First-principles data

Compound, Symmetry, Method, Result
RhPt9In2, P4/mmm, r²SCAN, size of the spin moment per rhodium atom with spin-orbit interaction included 1.03 Bohr magnetons; total spin mag. moment incl. SO coupling 2.29 μB per formula unit
Rb2IBr8, P-1, r²SCAN+rVV10, size of the spin moment per iodine atom with spin-orbit interaction included 0.18 Bohr magnetons